Crystal; Space group; Case; Theory; Remark; net μ_spin per cell [μ_B]; Maximum local spin moment [μ_B]
CuSbTe; Pnma; Mn substituting for Cu, 1 in 8; rVV10+U; doubtful: the moment doesn't fit the electron count, so bands are partly filled on this k-mesh; 4.922; 4.608